α-cristobalite SiO2(101) with 4.9 Cl per nm², etch step (*O)SiCl3 + HF(g) → *OH + SiCl3F(g) (HF breaking the last Si-O back bond; once the site has reacted with 2 HCl), 1.63 nm² cell by RPBE//r2SCAN+rVV10 (remark: r2SCAN+rVV10 missed its lab check on barriers) => activation barrier (from the adsorbed state) 0.91 eV, transition-state energy (relative to the separated reactants) 1.15 eV, reverse barrier (from the adsorbed products) 1.80 eV, overall barrier (largest rise from any state to a later one, desorption included) 1.15 eV